Computed values

With r²SCAN shifted to the HSE06 gap, we obtain for hexagonal ZnRbF3 (space group P63/mmc) a direct absorption onset at α = 1 μm⁻¹ of 7.97 eV, a calculated absorption onset relative to the band gap of 1.23 eV, a direct absorption onset at α = 10 μm⁻¹ of 8.35 eV, a direct contribution to the absorption coefficient at 589 nm of 0.00 per μm and a limiting efficiency of a 0.5-micrometre-thick solar cell based on the direct absorption spectrum of 0.0 %.

Calculations on PuCaTlBr6 (space group P-31c) with r²SCAN+rVV10 shifted to the HSE06 gap yield a direct absorption onset at α = 1 μm⁻¹ of 3.63 eV, a calculated absorption onset relative to the band gap of 0.33 eV, a direct absorption onset at α = 10 μm⁻¹ of 5.68 eV, a direct contribution to the absorption coefficient at 589 nm of 0.00 per μm and a limiting efficiency of a 0.5-micrometre-thick solar cell based on the direct absorption spectrum of 0.4 %.

With r²SCAN+U shifted to the HSE06 gap, we obtain for MoCeLi2F8 (space group P-1) a direct absorption onset at α = 1 μm⁻¹ of 5.85 eV, a calculated absorption onset relative to the band gap of 1.40 eV, a direct absorption onset at α = 10 μm⁻¹ of 9.71 eV, a direct contribution to the absorption coefficient at 589 nm of 0.00 per μm and a limiting efficiency of a 0.5-micrometre-thick solar cell based on the direct absorption spectrum of 0.0 %.

Calculations on TlPF6 (space group R-3) with r²SCAN shifted to the HSE06 gap with spin–orbit coupling yield a direct absorption onset at α = 1 μm⁻¹ of 7.05 eV, a calculated absorption onset relative to the band gap of 0.06 eV, a direct absorption onset at α = 10 μm⁻¹ of 7.08 eV, a direct contribution to the absorption coefficient at 589 nm of 0.00 per μm and a limiting efficiency of a 0.5-micrometre-thick solar cell based on the direct absorption spectrum of 0.0 %.

With r²SCAN shifted to the HSE06 gap, we obtain for V2Mg2CuO8 (space group P21/c) a direct absorption onset at α = 1 μm⁻¹ of 3.74 eV, a calculated absorption onset relative to the band gap of 0.37 eV, a direct absorption onset at α = 10 μm⁻¹ of 5.01 eV, a direct contribution to the absorption coefficient at 589 nm of 0.00 per μm and a limiting efficiency of a 0.5-micrometre-thick solar cell based on the direct absorption spectrum of 0.4 %.

Calculations on NO2PF6 (space group Cmmm) with r²SCAN+rVV10 shifted to the HSE06 gap yield a direct absorption onset at α = 1 μm⁻¹ of 5.80 eV, a calculated absorption onset relative to the band gap of 0.23 eV, a direct absorption onset at α = 10 μm⁻¹ of 6.81 eV, a direct contribution to the absorption coefficient at 589 nm of 0.00 per μm and a limiting efficiency of a 0.5-micrometre-thick solar cell based on the direct absorption spectrum of 0.0 %.

Calculations on Ca2SrSe3 (space group P-3m1) with r²SCAN+rVV10 shifted to the HSE06 gap yield a direct absorption onset at α = 1 μm⁻¹ of 3.86 eV, a calculated absorption onset relative to the band gap of 0.90 eV, a direct absorption onset at α = 10 μm⁻¹ of 3.96 eV, a direct contribution to the absorption coefficient at 589 nm of 0.00 per μm and a limiting efficiency of a 0.5-micrometre-thick solar cell based on the direct absorption spectrum of 0.1 %.

Calculations on Se2O5 (space group P21/c) with r²SCAN+rVV10 shifted to the HSE06 gap yield a direct absorption onset at α = 1 μm⁻¹ of 4.68 eV, a calculated absorption onset relative to the band gap of 0.00 eV, a direct absorption onset at α = 10 μm⁻¹ of 4.83 eV, a direct contribution to the absorption coefficient at 589 nm of 0.00 per μm and a limiting efficiency of a 0.5-micrometre-thick solar cell based on the direct absorption spectrum of 0.0 %.

Calculations on Cd2PbF6 (space group C2/m) with r²SCAN shifted to the HSE06 gap yield a direct absorption onset at α = 1 μm⁻¹ of 5.60 eV, a calculated absorption onset relative to the band gap of 1.06 eV, a direct absorption onset at α = 10 μm⁻¹ of 5.88 eV, a direct contribution to the absorption coefficient at 589 nm of 0.00 per μm and a limiting efficiency of a 0.5-micrometre-thick solar cell based on the direct absorption spectrum of 0.0 %.

With r²SCAN+rVV10 shifted to the HSE06 gap, we obtain for C9H6BrClS (space group P21/c) a direct absorption onset at α = 1 μm⁻¹ of 3.98 eV, a calculated absorption onset relative to the band gap of 0.03 eV, a direct absorption onset at α = 10 μm⁻¹ of 4.10 eV, a direct contribution to the absorption coefficient at 589 nm of 0.00 per μm and a limiting efficiency of a 0.5-micrometre-thick solar cell based on the direct absorption spectrum of 0.0 %.

With r²SCAN+rVV10 shifted to the HSE06 gap, we obtain for C12H12CdN4O5S (space group P-1) a direct absorption onset at α = 1 μm⁻¹ of 3.97 eV, a calculated absorption onset relative to the band gap of 0.16 eV, a direct absorption onset at α = 10 μm⁻¹ of 4.20 eV, a direct contribution to the absorption coefficient at 589 nm of 0.00 per μm and a limiting efficiency of a 0.5-micrometre-thick solar cell based on the direct absorption spectrum of 0.1 %.

With r²SCAN+U shifted to the HSE06 gap, we obtain for CsNaFe9(PO4)6F2 (space group P-1) a direct absorption onset at α = 1 μm⁻¹ of 4.24 eV, a calculated absorption onset relative to the band gap of 0.79 eV, a direct absorption onset at α = 10 μm⁻¹ of 6.03 eV, a direct contribution to the absorption coefficient at 589 nm of 0.00 per μm and a limiting efficiency of a 0.5-micrometre-thick solar cell based on the direct absorption spectrum of 0.2 %.